Computed values

| compound | symmetry | system | functional | remark | calculated band gap [eV] |
|---|---|---|---|---|---|
| Pb7SnS6Se2 | P2/m, #10 | biaxially strained by -1.5% in the (100) plane | PBE0 | - | 0.96 |
| Au2Ag6As | Immm | - | r2SCAN+SOC | - | 0.00 |
| Al2NP | R3m, #160 | 8 GPa | LC-ωPBE | doubtful | 5.06 |
| CdHgZn6Te8 | Cm | -1.5% uniaxial strain along [010] | HSE06 hybrid DFT | - | 1.47 |